Calculated properties

Al₄Sb₃As in No. 215, Re incorporated on the Al sublattice (Re_Al), an ordered alloy, in the growth that favours it most, with chemical potentials relative to the elements of -0.21 eV for Re and -0.48 eV for Al by r2SCAN+rVV10 with HSE06 band edges (remark: not checked against measurements) => defect formation energy at the valence band maximum (q = +2) 3.04 eV, defect formation energy at the valence band maximum (q = +1) 3.15 eV, defect formation energy at the valence band maximum (q = 0) 3.64 eV, defect formation energy at the valence band maximum (q = -1) 4.98 eV, defect formation energy at the valence band maximum (q = -2) 6.86 eV, defect formation energy at mid-gap 3.64 eV
zincblende gallium(III) antimonide in No. 216, Ag incorporated on the Ga sublattice (Ag_Ga), in the growth that favours it most, with chemical potentials relative to the elements of 0 eV for Ag and -0.42 eV for Ga by r2SCAN+rVV10 with HSE06 band edges (remark: an unsure finite-size correction; not checked against measurements) => defect formation energy at the valence band maximum (q = 0) 1.48 eV, defect formation energy at the valence band maximum (q = -1) 1.65 eV, defect formation energy at the valence band maximum (q = -2) 2.01 eV, defect formation energy at mid-gap 1.13 eV
B3 aluminium antimonide, Pt interstitial defect (Ptᵢ), in the growth that favours it most, with chemical potentials relative to the elements of -1.91 eV for Pt by r2SCAN+rVV10 with HSE06 band edges (remark: a lower state may be missing; the defect may not keep this charge in a larger cell; not checked against measurements) => defect formation energy at the valence band maximum (q = +3) 3.27 eV, defect formation energy at the valence band maximum (q = +2) 2.74 eV, defect formation energy at the valence band maximum (q = +1) 2.56 eV
silicon carbodiimide nitride (Si₂CN₄) in No. 41, Li incorporated on the Si sublattice (Li_Si), with chemical potentials relative to the elements of -1.95 eV for Li and -2.98 eV for Si by r2SCAN with HSE06 band edges (remark: the host itself is unstable; the chemical potentials are unsure; an unsure finite-size correction; not checked against measurements) => defect formation energy at the valence band maximum (q = -3) 12.63 eV
rhombohedral dibismuth tritelluride in No. 166, vanadium incorporated on the Bi sublattice, in the growth that favours it most, with chemical potentials relative to the elements of -0.91 eV for V and -0.11 eV for Bi by r2SCAN+rVV10 with HSE06 band edges (remark: not checked against measurements) => defect formation energy at the valence band maximum (q = +2) 1.18 eV, defect formation energy at the valence band maximum (q = 0) 0.68 eV, defect formation energy at the valence band maximum (q = -1) 0.99 eV, defect formation energy at mid-gap 0.56 eV
InAlP₂ in No. 115, Ir incorporated on the In sublattice (Ir_In), in the growth that favours it most, with chemical potentials relative to the elements of -1.21 eV for Ir and -0.12 eV for In by r2SCAN with HSE06 band edges (remark: an unsure finite-size correction; not checked against measurements) => defect formation energy at the valence band maximum (q = -3) 9.10 eV
cubic indium monoarsenide in No. 216, Ni interstitial defect (Niᵢ), in the growth that favours it most, with chemical potentials relative to the elements of -0.21 eV for Ni by r2SCAN+rVV10 with HSE06 band edges (remark: a lower state may be missing; the defect may not keep this charge in a larger cell; not checked against measurements) => defect formation energy at the valence band maximum (q = +3) 2.21 eV
MgZnO2 in Pmc21, S on O's site, an ordered alloy, on the 2a site with 2 Mg + 2 Zn neighbours at a mean 1.98 Å, in the growth that favours it most, with chemical potentials relative to the elements of -0.7 eV for S and -2.02 eV for O by r2SCAN with HSE06 band edges (remark: the host itself is unstable; the chemical potentials are unsure; not checked against measurements) => defect formation energy at the valence band maximum (q = +2) 0.11 eV, defect formation energy at the valence band maximum (q = +1) 0.51 eV, defect formation energy at the valence band maximum (q = 0) 1.39 eV, defect formation energy at mid-gap 1.39 eV
ScAl₇N₈ in No. 8, Au interstitial defect (Auᵢ), an ordered alloy, in the growth that favours it most, with chemical potentials relative to the elements of 0 eV for Au by r2SCAN with HSE06 band edges (remark: a lower state may be missing; not checked against measurements) => defect formation energy at the valence band maximum (q = +2) 3.15 eV, defect formation energy at the valence band maximum (q = +1) 3.12 eV, defect formation energy at the valence band maximum (q = 0) 7.12 eV, defect formation energy at the valence band maximum (q = -1) 10.99 eV, defect formation energy at the valence band maximum (q = -2) 16.17 eV, defect formation energy at the valence band maximum (q = -3) 21.57 eV
Al7BN8 in Cm, Au on B's site, an ordered alloy, with the pure elements as reservoirs by hybrid DFT (HSE06) (remark: a lower state may be missing; not checked against measurements) => defect formation energy at the valence band maximum (q = +1) 4.65 eV, defect formation energy at the valence band maximum (q = 0) 5.38 eV
wurtzite cadmium(II) selenide in No. 186, Au interstitial defect (Auᵢ), in the growth that favours it most, with chemical potentials relative to the elements of 0 eV for Au by r2SCAN+rVV10 with HSE06 band edges (remark: a lower state may be missing; the defect may not keep this charge in a larger cell; not checked against measurements) => defect formation energy at the valence band maximum (q = +2) 0.81 eV
rutile germanium(IV) oxide in No. 136, Rh incorporated on the Ge sublattice (Rh_Ge), in the growth that favours it most, with chemical potentials relative to the elements of -0.32 eV for Rh and -2.89 eV for Ge by r2SCAN with HSE06 band edges (remark: not checked against measurements) => defect formation energy at the valence band maximum (q = +1) -0.66 eV, defect formation energy at the valence band maximum (q = 0) 0.51 eV, defect formation energy at the valence band maximum (q = -1) 2.86 eV, defect formation energy at mid-gap 0.51 eV
lead zirconate titanate 50/50 (Pb₂ZrTiO₆) in No. 160, Mn incorporated on the Ti sublattice (Mn_Ti), in the growth that favours it most, with chemical potentials relative to the elements of -2.02 eV for Mn and -5.74 eV for Ti by r2SCAN with HSE06 band edges (remark: not checked against measurements) => defect formation energy at the valence band maximum (q = +1) 0.56 eV, defect formation energy at the valence band maximum (q = 0) 0.43 eV, defect formation energy at the valence band maximum (q = -1) 2.64 eV, defect formation energy at the valence band maximum (q = -2) 5.13 eV, defect formation energy at mid-gap 0.43 eV
YAG (Y3Al5O12) in Ia-3d, Ba on Al's site, on the 24d site with 4 O neighbours at a mean 1.77 Å, with the pure elements as reservoirs by hybrid DFT (HSE06) (remark: not checked against measurements) => defect formation energy at the valence band maximum (q = +1) 5.56 eV
α-germanium(II) selenide, Bi incorporated on the Se sublattice (Bi_Se), in the growth that favours it most, with chemical potentials relative to the elements of -0.42 eV for Bi and -0.45 eV for Se by r2SCAN+rVV10 with HSE06 band edges (remark: the defect may not keep this charge in a larger cell; not checked against measurements) => defect formation energy at the valence band maximum (q = +2) 1.91 eV
MgZn₃Se₄ in No. 215, I incorporated on the Se sublattice (I_Se), an ordered alloy, in the growth that favours it most, with chemical potentials relative to the elements of -1.22 eV for I and -1.7 eV for Se by r2SCAN with HSE06 band edges (remark: not converged with the cell's size; not checked against measurements) => defect formation energy at the valence band maximum (q = +1) -1.06 eV, defect formation energy at mid-gap 0.26 eV
3R-moly disulfide in No. 160, Sr incorporated on the Mo sublattice (Sr_Mo), in the growth that favours it most, with chemical potentials relative to the elements of -4.94 eV for Sr and -2.97 eV for Mo by r2SCAN+rVV10 with HSE06 band edges (remark: not checked against measurements) => defect formation energy at the valence band maximum (q = -1) 6.65 eV, defect formation energy at the valence band maximum (q = -2) 7.39 eV, defect formation energy at mid-gap 5.93 eV
luzonite Ga₃AlAs₄ in No. 215, W interstitial defect (Wᵢ), an ordered alloy, in the growth that favours it most, with chemical potentials relative to the elements of 0 eV for W by r2SCAN with HSE06 band edges (remark: a lower state may be missing; an unsure finite-size correction; not checked against measurements) => defect formation energy at the valence band maximum (q = +4) 4.51 eV, defect formation energy at the valence band maximum (q = +3) 3.58 eV